Calculated properties

BiAu2Na4Sb [Amm2]
functional: r²SCAN+rVV10
distance to the next valence band: 0.11 eV

Li2HfBr6 [P-31m]
functional: r²SCAN+rVV10
distance to the next valence band: 0.02 eV

Cs3NdPm2Te6 [C2/m]
functional: r²SCAN+rVV10
distance to the next valence band: 0.00 eV

TaLi6KO6 [R-3m]
functional: r2SCAN
distance to the next valence band: 0.14 eV

VUNaO6 [P2_1/c]
functional: r2SCAN
distance to the next valence band: 0.00 eV

Mg3Sb2 (magnesium antimonide) [P-3m1]
functional: r²SCAN+rVV10
distance to the next valence band: 0.32 eV

AcBO3 [Pnma]
functional: r2SCAN
distance to the next valence band: 0.00 eV

SrAsF7 [P-1]
functional: r2SCAN
distance to the next valence band: 0.03 eV